First-principles data

Formula	measured	Method	Remark	Result
Pd(001) coating on anatase-structured TiO2(101)	Pd on TiO2: Schottky barrier for electrons = 0.67 eV (initial value in air, before hydrogen exposure)	r2SCAN+rVV10 with HSE06 band edges	-	electron barrier 0.48 eV
cubic InSb(100) covered by cubic LaP(100)	-	r2SCAN+rVV10 with HSE06 band edges	-	valence offset (film less substrate) -0.11 eV; conduction offset (film less substrate) -0.12 eV
crystalline IrW/HfO2 interface, interfacial oxygen 4.5 nm⁻²	-	DFT (r2SCAN)	a learned potential made the glass; this method failed its lab check	effective work function 4.831 eV
R-3c InF3(01-12) on P-3m1 MgAl2C2(0001)	-	r2SCAN+rVV10	-	work of separation 1.29 J/m²; shortest distance across 1.83 Å; interface dipole 0.44 eV